First-principles data

Na2CuP (Cmcm) by r²SCAN's harmonic phonons, and in part a learned potential's expansion of a structure that it relaxed and DFT didn't => zero-point shift of the gap, with r2SCAN's phonons -48 meV, shift of the gap at 300 K from the static crystal's, with r2SCAN's phonons -71 meV, change of the gap with temperature near 300 K, with r2SCAN's phonons -0.123 meV/K